Simulation summary

Task: estimate the r2SCAN+rVV10 result for Bi16FeMg7Ca16 (#1).
Answer: calculated band gap 0.51 eV

Q: What does r2SCAN+rVV10 give for RbPdCd3 (R-3m)?
A: The calculated band gap is 0.00 eV.